{"formula": "Ir₄Sc₂Mg₂B", "sg": "I4/mmm, #139", "case": "(101) face, 4.7 Å film", "xc": "r²SCAN", "density of states within about 0.2 eV of the Fermi level [states/eV per atom]": 0.514}
{"formula": "uranium oxysulfide", "sg": "P4/nmm, #129", "xc": "PBEsol", "remark": "doubtful", "density of states within about 0.2 eV of the Fermi level [states/eV per atom]": 2.165, "spin polarisation near the Fermi level [%]": 95.02}
{"formula": "AgCo₂", "sg": "P3̄m1, #164", "case": "(101̄1) face, 4.5 Å film", "xc": "PBEsol", "density of states within about 0.2 eV of the Fermi level [states/eV per atom]": 1.092, "spin polarisation near the Fermi level [%]": -68.93, "largest spin moment on one atom [μB]": 1.814}
{"formula": "selenium", "sg": "Cmcm, #63", "case": "(001) face, 11.3 Å film", "xc": "PBEsol+D3(BJ)", "remark": "doubtful", "density of states within about 0.2 eV of the Fermi level [states/eV per atom]": 0.339}
{"formula": "ordered Ta₀.₇₅Nb₀.₂₅P", "sg": "Imm2, #44", "case": "(100) face, 4.9 Å film", "xc": "PBEsol", "density of states within about 0.2 eV of the Fermi level [states/eV per atom]": 0.870}
{"formula": "HfVSe3Te", "sg": "Cm", "case": "sheet, 1 layer", "xc": "PBEsol", "density of states within about 0.2 eV of the Fermi level [states/eV per atom]": 0.531, "spin polarisation near the Fermi level [%]": 74.99, "largest spin moment on one atom [μB]": 1.723}
{"formula": "ZnCa", "sg": "Pm3̄m, #221", "case": "(110) face, 15.3 Å film", "xc": "r²SCAN", "density of states within about 0.2 eV of the Fermi level [states/eV per atom]": 0.744}
{"formula": "CuPd₃Pt₂", "sg": "P4/mmm, #123", "case": "(110) face, 7.8 Å film", "xc": "HSE06", "density of states within about 0.2 eV of the Fermi level [states/eV per atom]": 0.659}